Ti6N2O (P-31m) | PBEsol+DMFT | largest lasting magnetic moment of any d shell in the paramagnetic regime: 0.123 μB | maximum short-time (τ = 0) d-shell moment: 1.549 μB | ratio of the quasiparticle effective mass to the band mass: 1.190
Li2TaNbO6 (Pmm2), neutral O vacancy (next to 2 Li and 2 Nb), 40-atom cell | PBEsol+DMFT | largest lasting magnetic moment of any d shell in the paramagnetic regime: 0.286 μB | maximum short-time (τ = 0) d-shell moment: 1.437 μB
intermetallic Co8Pd (I4/mmm) | PBEsol+DMFT | largest lasting magnetic moment of any d shell in the paramagnetic regime: 0.864 μB | maximum short-time (τ = 0) d-shell moment: 1.647 μB
Mn2FeAl (P4mm) | PBEsol+DMFT | largest lasting magnetic moment of any d shell in the paramagnetic regime: 2.947 μB | maximum short-time (τ = 0) d-shell moment: 3.307 μB
Sc6NiGa5 (Cmmm), (010) surface, 6.9 Å film | PBEsol+DMFT | largest lasting magnetic moment of any d shell in the paramagnetic regime: 0.187 μB | maximum short-time (τ = 0) d-shell moment: 1.028 μB | ratio of the quasiparticle effective mass to the band mass: 1.091
CrMo3B4 (chromium molybdenum boride) (Cm) | PBEsol+DMFT | largest lasting magnetic moment of any d shell in the paramagnetic regime: 0.392 μB | maximum short-time (τ = 0) d-shell moment: 1.964 μB | ratio of the quasiparticle effective mass to the band mass: 1.218
intermetallic VAu6Cu (Pmmm), neutral vacancy on the Au sublattice (site 2 of 4), 32-atom host supercell | PBEsol+DMFT | largest lasting magnetic moment of any d shell in the paramagnetic regime: 3.287 μB | maximum short-time (τ = 0) d-shell moment: 3.452 μB
Ba2CuO4 (barium copper oxide) (I4/mmm) | PBEsol+DMFT | largest lasting magnetic moment of any d shell in the paramagnetic regime: 0.026 μB | maximum short-time (τ = 0) d-shell moment: 0.887 μB
HfCoAs (hafnium cobalt arsenide) (Pnma), (100) surface plane, d_slab = 9.6 Å | PBEsol+DMFT | largest lasting magnetic moment of any d shell in the paramagnetic regime: 0.224 μB | maximum short-time (τ = 0) d-shell moment: 1.410 μB | ratio of the quasiparticle effective mass to the band mass: 1.238
intermetallic TiAuZn2 (P4/mmm) | PBEsol+DMFT | largest lasting magnetic moment of any d shell in the paramagnetic regime: 0.611 μB | maximum short-time (τ = 0) d-shell moment: 1.821 μB | ratio of the quasiparticle effective mass to the band mass: 1.448
intermetallic MnPt2Ni4 (P-1) | PBEsol+DMFT | largest lasting magnetic moment of any d shell in the paramagnetic regime: 3.653 μB | maximum short-time (τ = 0) d-shell moment: 3.799 μB
intermetallic VW (Cmmm), (100) surface plane, d_slab = 10.7 Å | PBEsol+DMFT | largest lasting magnetic moment of any d shell in the paramagnetic regime: 1.512 μB | maximum short-time (τ = 0) d-shell moment: 2.381 μB | ratio of the quasiparticle effective mass to the band mass: 1.763
MnRh2Al (Fm-3m) | PBEsol+DMFT | largest lasting magnetic moment of any d shell in the paramagnetic regime: 3.842 μB | maximum short-time (τ = 0) d-shell moment: 3.966 μB
A15 IrV3 (Pm-3n), Pt replacing Ir, 25% Pt substitution | PBEsol+DMFT | largest lasting magnetic moment of any d shell in the paramagnetic regime: 0.162 μB | maximum short-time (τ = 0) d-shell moment: 1.862 μB
intermetallic FeCo4Pd5 (Pmmm) | PBEsol+DMFT | largest lasting magnetic moment of any d shell in the paramagnetic regime: 2.789 μB | maximum short-time (τ = 0) d-shell moment: 2.938 μB
chalcopyrite ZnSiAs2, Nb replacing Zn, 10% Nb substitution | PBEsol+DMFT | largest lasting magnetic moment of any d shell in the paramagnetic regime: 1.180 μB | maximum short-time (τ = 0) d-shell moment: 1.901 μB
intermetallic NiBi2 (Pa-3), Pb replacing Bi, 1 in every 16 substituted | PBEsol+DMFT | largest lasting magnetic moment of any d shell in the paramagnetic regime: 0.048 μB | maximum short-time (τ = 0) d-shell moment: 0.963 μB
Cs2CoS2F (P-3m1) | PBEsol+DMFT | largest lasting magnetic moment of any d shell in the paramagnetic regime: 0.043 μB | maximum short-time (τ = 0) d-shell moment: 1.316 μB
Cr2Ag2SbS6 (C2/m), (010) surface, 10.7 Å film | PBEsol+DMFT | largest lasting magnetic moment of any d shell in the paramagnetic regime: 3.011 μB | maximum short-time (τ = 0) d-shell moment: 3.287 μB
Ti8C5O3 (R-3m), neutral O vacancy, 32-atom cell | PBEsol+DMFT | largest lasting magnetic moment of any d shell in the paramagnetic regime: 0.074 μB | maximum short-time (τ = 0) d-shell moment: 1.525 μB
intermetallic V3Al (Pm-3n), Ge replacing Al, 25% Ge substitution | PBEsol+DMFT | largest lasting magnetic moment of any d shell in the paramagnetic regime: 0.442 μB | maximum short-time (τ = 0) d-shell moment: 1.934 μB
Mn3WFe2B4 (manganese tungsten iron boride) (Amm2) | PBEsol+DMFT | largest lasting magnetic moment of any d shell in the paramagnetic regime: 1.477 μB | maximum short-time (τ = 0) d-shell moment: 2.340 μB
Mn2As (F-43m), (110) surface, 3.9 Å film | PBEsol+DMFT | largest lasting magnetic moment of any d shell in the paramagnetic regime: 3.252 μB | maximum short-time (τ = 0) d-shell moment: 3.484 μB
Sr2MoAlO6 (strontium molybdenum aluminum oxide) (Fm-3m) | PBEsol+DMFT | largest lasting magnetic moment of any d shell in the paramagnetic regime: 0.641 μB | maximum short-time (τ = 0) d-shell moment: 1.664 μB